Calculated properties

* near-interface As vacancy at Al2O3 on As-terminated In0.5Ga0.5As(001), d = 3.8 Å from interface 1 on the In0.5Ga0.5As side, upper In0.5Ga0.5As (001) face with As termination contacting Al2O3, 2×Ga + 2×In coordination: HISS (remark: one site in one model; a metastable level in HSE06; includes a wider rearrangement of the stack; the same calculation in HSE06 missed its lab check) thermodynamic charge transition level ε(+1/0) referenced to the In0.5Ga0.5As valence band maximum 0.80 eV